DFT results

Crystal, Space group, Case, Theory, Remark, Heat of formation [eV atom⁻¹], lab value
chalcopyrite zinc silicon diphosphide, I-42d, -, r²SCAN, -, -0.4, "formation enthalpy = -123.9 kJ/mol, or -0.321 eV/atom"
rhombohedral NaLiPbGeCl6, R3, -, GAM, -, -1.3, -
Zr6CdIn, F4132, 2 + 2 superlattice, GGA-PBEsol, -, -0.2, -
cubic Rb2ZrBr6, Fm-3m, -, GGA-PBEsol, -, -1.8, -
CoPdSi2, Pmn21, 2 + 2 superlattice, SOGGA, -, -0.7, -
Ta2WAl, P4/mmm, -, MS-B86bl, -, -0.1, -
rhombohedral CaTiSb2, R-3m, -, r2SCAN-L, doubtful: it includes the strain energy of another functional's geometry, -0.8, -
LaScAl4, F-43m, 1 + 1 superlattice, r²SCAN, -, -0.5, -